A sheet of TaS2 was studied in PBEsol, where its density of states within about 0.4 eV of the Fermi energy equals 0.443 states/eV per atom.
Within PBE+D3(BJ), the In_Cd defect (next to 6 Se) in trigonal Cd3SSe2 (space group P-3m1) (1-in-12 replacement) is found to have a density of states within about 0.4 eV of the Fermi energy of 0.080 states/eV per atom.
Within PBEsol, the Ni_Pt defect in orthorhombic TiCoPtAl (space group Pmmm) (25% Ni doping) is found to have a density of states within about 0.4 eV of the Fermi energy of 0.875 states/eV per atom, an electron spin polarization in an energy window around EF of 6.60 %, a net spin magnetic moment per cell of 2.904 μB and a highest spin magnetic moment among all atomic sites of 0.648 μB.
Within LDA, Nb2AlC MAX phase (with -0.75% equibiaxial strain parallel to (0001) in the ordered crystal's frame) is found to have a density of states within about 0.4 eV of the Fermi energy of 0.364 states/eV per atom.
The Al_Cd defect in rhombohedral CdSnSbBi (space group R3m) (14.3% Al doping) was studied in PBE, where its density of states within about 0.4 eV of the Fermi energy equals 0.171 states/eV per atom.
Zr4C3N (space group R-3m) was studied in PBEsol, where its density of states within about 0.4 eV of the Fermi energy equals 0.171 states/eV per atom.
The P_N defect (next to 3 Hf and 3 Nb) in rhombohedral Hf2Zr2NbN5 (space group R3m) (1-in-20 replacement) was studied in r2SCAN+D3(BJ), where its density of states within about 0.4 eV of the Fermi energy equals 0.300 states/eV per atom.
Within PBEsol, cubic palladium diselenide is found to have a density of states within about 0.4 eV of the Fermi energy of 0.574 states/eV per atom.
The neutral Cu_i defect in rhombohedral BAlSb2 (space group R3m) (supercell of 28 atoms) was studied in PBEsol, where its density of states within about 0.4 eV of the Fermi energy equals 0.172 states/eV per atom.
Within rSCAN, hexagonal diplatinum silicide (space group P-62m) is found to have a density of states within about 0.4 eV of the Fermi energy of 0.187 states/eV per atom.
The Cd_In defect in hexagonal InAu2Bi (space group P-6m2) (1-in-8 replacement) was studied in RPBE (remark: doubtful), where its density of states within about 0.4 eV of the Fermi energy equals 0.324 states/eV per atom.
The neutral H_i defect in hexagonal FeNbS4 (space group P-6m2) (supercell of 24 atoms) was studied in vdW-DF-cx, where its density of states within about 0.4 eV of the Fermi energy equals 0.666 states/eV per atom, its electron spin polarization in an energy window around EF equals -13.78 %, its net spin magnetic moment per cell equals 5.879 μB and its highest spin magnetic moment among all atomic sites equals 1.971 μB.
Within PBEsol, a neutral Sn vacancy (site 1 of 2) in Li3Ag3Sn2 (space group Pmm2) (under -1% of biaxial strain in the (001) plane (on the ordered crystal's own axes), 32-atom cell) is found to have a density of states within about 0.4 eV of the Fermi energy of 0.287 states/eV per atom.
tetragonal ZrCuSiAs (space group P4/nmm) was studied in rev-vdW-DF2, where its density of states within about 0.4 eV of the Fermi energy equals 0.213 states/eV per atom.
The B_N defect (site 1 of 3) in rhombohedral ordered Zr0.2Ti0.8N (space group R-3m) (20% B doping) was studied in LDA (VWN), where its density of states within about 0.4 eV of the Fermi energy equals 0.375 states/eV per atom.
The neutral Li_Ag defect in cubic Li3Ag (space group Fm-3m) (supercell of 32 atoms) was studied in optB88-vdW, where its density of states within about 0.4 eV of the Fermi energy equals 0.362 states/eV per atom.
Within RPBE, the neutral V_W defect in orthorhombic Nb2WCN2 (space group Amm2) (supercell of 30 atoms) is found to have a density of states within about 0.4 eV of the Fermi energy of 0.321 states/eV per atom.
Within PBE, the Ge_Al defect in B2 nickel monoaluminide (1-in-16 replacement) is found to have a density of states within about 0.4 eV of the Fermi energy of 0.405 states/eV per atom.
Within PBEsol, In substituting for Si (next to 4 Co) in CoNiSi4 (space group P4/nmm) (1 in 32) is found to have a density of states within about 0.4 eV of the Fermi energy of 0.205 states/eV per atom.
Within PBEsol, Li substituting for Ni (site 5 of 6) in Mn2FeCo3Ni6 (space group Pmm2) (16.7% Li) is found to have a density of states within about 0.4 eV of the Fermi energy of 1.113 states/eV per atom, an electron spin polarization in an energy window around EF of -24.85 %, a net spin magnetic moment per cell of 16.24 μB and a highest spin magnetic moment among all atomic sites of 3.163 μB.
Within PBE, tetragonal TiAu2 (space group I4/mmm) (biaxially strained by -0.8% in the (001) plane) is found to have a density of states within about 0.4 eV of the Fermi energy of 0.625 states/eV per atom, an electron spin polarization in an energy window around EF of 23.96 % and a highest spin magnetic moment among all atomic sites of 0.260 μB.
Within PBE, a neutral C vacancy in TaVC (space group P3m1) (27-atom cell) is found to have a density of states within about 0.4 eV of the Fermi energy of 0.650 states/eV per atom.
Within r2SCAN, monoclinic CoNi3GeSi3 (space group Pm) is found to have a density of states within about 0.4 eV of the Fermi energy of 0.282 states/eV per atom.
Within r2SCAN, the neutral V_Nb defect (3-fold site) in hexagonal Nb3AlC2 (space group P63/mmc) (supercell of 48 atoms) is found to have a density of states within about 0.4 eV of the Fermi energy of 0.284 states/eV per atom.
Within r2SCAN+rVV10, a neutral Fe-on-Te antisite in tetragonal FeTe (space group P4/nmm) (32-atom cell) is found to have a density of states within about 0.4 eV of the Fermi energy of 0.675 states/eV per atom, an electron spin polarization in an energy window around EF of -6.86 %, a net spin magnetic moment per cell of 44.82 μB and a highest spin magnetic moment among all atomic sites of 3.244 μB.
WAu3 (space group Fm-3m) was studied in r2SCAN (remark: doubtful), where its density of states within about 0.4 eV of the Fermi energy equals 0.793 states/eV per atom.
TiNbRu2 (space group P4/mmm) was studied in WC, where its density of states within about 0.4 eV of the Fermi energy equals 0.826 states/eV per atom.
The Zn_In defect in body-centered tetragonal indium (1-in-27 replacement) was studied in LDA, where its density of states within about 0.4 eV of the Fermi energy equals 0.441 states/eV per atom.
Within r2SCAN, the neutral V_Ir defect in orthorhombic TiIrSi2 (space group Pmc21) (supercell of 32 atoms) is found to have a density of states within about 0.4 eV of the Fermi energy of 0.510 states/eV per atom.
Within PBE, the Ga_Ru defect in tetragonal K2RuMoO6 (space group P4/mmm) (1-in-4 replacement) is found to have a density of states within about 0.4 eV of the Fermi energy of 0.334 states/eV per atom.
Within PBEsol, the neutral V_Ge defect in tetragonal BaIn2SiGe (space group I4mm) (supercell of 25 atoms) is found to have a density of states within about 0.4 eV of the Fermi energy of 0.417 states/eV per atom.
Within PW91, a neutral Hf vacancy (next to 4 C and 2 N) in Hf4C3N (space group Pm-3m) (32-atom cell) is found to have a density of states within about 0.4 eV of the Fermi energy of 0.182 states/eV per atom.